* clean α-Al2O3(0001) slab, surface Al atom (bonded to 3 O, and to C of the adsorbate; 0.4 Å above the adsorbate-free surface's top heavy atom) beside intact adsorbed pyrrole, 0.73 nm⁻² coverage: r²SCAN on r²SCAN+rVV10 geometries ground-state partial charge on Al from Bader analysis 2.45 e, Bader charge on core-ionised Al, counting the hole's positive charge 2.80 e